Simulation summary

Crystal, Symmetry, System, Theory, Remark, Result, experiment
monoclinic Ta3SBr7, Cm, "+3% uniaxial strain along [010], other dimensions held", OFR2, -, optical reflectivity at a wavelength of 589 nm 24.19 %; n at 589 nm 2.876; extinction coefficient at 589 nm 0.389; n at 193 nm 2.561; extinction coefficient at 193 nm 1.465, -
monoclinic TiAlTa2O8, P2, -, GGA-PBEsol, -, optical reflectivity at a wavelength of 589 nm 12.90 %; n at 589 nm 2.090; extinction coefficient at 589 nm 0.223; n at 193 nm 1.823; extinction coefficient at 193 nm 1.319, -
rhombohedral CuAlSe2, R3m, -, GAM, -, optical reflectivity at a wavelength of 589 nm 24.89 %; n at 589 nm 2.909; extinction coefficient at 589 nm 0.461; n at 193 nm 2.143; extinction coefficient at 193 nm 2.106, "CuAlSe2 (chalcopyrite, I-42d): refractive index = 2.6"
rhombohedral Ga2Al3N3P2, R3m, -, GGA-PBEsol, -, optical reflectivity at a wavelength of 589 nm 21.39 %; n at 589 nm 2.705; extinction coefficient at 589 nm 0.193; n at 193 nm 2.134; extinction coefficient at 193 nm 2.231, -
InGaAl4Bi4P2, Cm, -, r²SCAN, -, optical reflectivity at a wavelength of 589 nm 40.35 %; n at 589 nm 4.105; extinction coefficient at 589 nm 1.211; n at 193 nm 0.939; extinction coefficient at 193 nm 2.233, -
Ba3Ca3CdAu4, Cm, -, GGA-PBEsol, -, optical reflectivity at a wavelength of 589 nm 58.40 %; n at 589 nm 1.447; extinction coefficient at 589 nm 2.815; n at 193 nm 0.867; extinction coefficient at 193 nm 1.434, -
cubic BeZrIrAl, P-43m, -, LAK, -, optical reflectivity at a wavelength of 589 nm 43.40 %; n at 589 nm 4.056; extinction coefficient at 589 nm 1.761; n at 193 nm 2.005; extinction coefficient at 193 nm 2.702, -
InBiSb2S3Te3, Pm, -, HSE06+D3(BJ), -, optical reflectivity at a wavelength of 589 nm 52.08 %; n at 589 nm 5.369; extinction coefficient at 589 nm 2.062; n at 193 nm 1.079; extinction coefficient at 193 nm 1.611, -
Pt3AgIn2, P4/mmm, -, GGA-PBEsol, doubtful, optical reflectivity at a wavelength of 589 nm 53.95 %; extinction coefficient at 589 nm 3.145, -
rhombohedral CaFeSb2O6, R3, -, OFR2, -, optical reflectivity at a wavelength of 589 nm 19.12 %; n at 589 nm 2.505; extinction coefficient at 589 nm 0.321; n at 193 nm 1.954; extinction coefficient at 193 nm 1.137, -
tetragonal K2CuAuCl6, I4/mmm, -, AM05, doubtful: the result may have an error that comes from the set-up or the analysis, optical reflectivity at a wavelength of 589 nm 20.82 %, -
trigonal Rh4NiCu, P3m1, -, GGA-PBEsol, -, optical reflectivity at a wavelength of 589 nm 72.42 %; n at 589 nm 2.778; extinction coefficient at 589 nm 5.100; n at 193 nm 0.898; extinction coefficient at 193 nm 2.037, -
orthorhombic Fe5CoAl2, Pbam, on the lattice of Fe5CoGa2, GGA-PBEsol, -, optical reflectivity at a wavelength of 589 nm 65.61 %; n at 589 nm 2.591; extinction coefficient at 589 nm 4.152; n at 193 nm 1.526; extinction coefficient at 193 nm 1.895, -
monoclinic MgCd2Zn2O5, C2, -, GGA-PBEsol, -, optical reflectivity at a wavelength of 589 nm 13.64 %; n at 589 nm 2.053; extinction coefficient at 589 nm 0.434; n at 193 nm 2.009; extinction coefficient at 193 nm 0.603, -
TaNbRh6, P4/mmm, -, MS1, -, optical reflectivity at a wavelength of 589 nm 62.35 %; n at 589 nm 5.496; extinction coefficient at 589 nm 4.025; n at 193 nm 0.911; extinction coefficient at 193 nm 2.384, -
cubic MgHf3C, Pm-3m, -, r²SCAN, -, optical reflectivity at a wavelength of 589 nm 46.59 %; n at 589 nm 3.348; extinction coefficient at 193 nm 1.478, -